DFT results

PBEsol gives a neutral Ni-on-Fe antisite (site 2 of 3) in Fe7Ni [I4/mmm] (32-atom cell) an average DOS within approximately ±0.4 eV of the Fermi level of 1.091 states/eV per atom, a spin polarisation in the vicinity of the Fermi level of -15.88 %, a total spin moment per cell of 68.35 Bohr magnetons and a largest local magnetic moment (spin contribution) of 2.571 Bohr magnetons.

PBEsol predicts that Sc2C(11-20) [P-3m1, no. 164] (t_film = 6.6 Å) has an E_vac − EF of 3.01 eV.

PBEsol gives a neutral missing N atom (site 5 of 8) in Sc2InAl5N8 [Pm, no. 6] (32-site supercell) a calculated max. energy gap near EF of 1.948 eV and a calculated energy gap between occupied and unoccupied states of 0.000 eV.

PBEsol predicts that Pd2P(111) [Fm-3m, no. 225] (t_film = 9.8 Å) has an E_vac − EF of 4.41 eV.